## Co2NbMoSi4 (No. 115)
HSEsol results
D(E) averaged from about 0.2 eV below to about 0.2 eV above EF: 0.528 states/eV per atom

## Al3Ga5PSb7 (No. 25)
PET-OMAD-S (machine-learned potential) results
V/N: 27.5 Å3/atom

## InCuNi2 (No. 123)
PBEsol results
bulk modulus B: 164 GPa

## ordered TiS0.5Se1.5 (No. 11)
HSE06 results
remark: doubtful: it includes the strain energy of another functional's geometry
relative energy vs. Pmm2 ordering: -5.312 meV atom⁻¹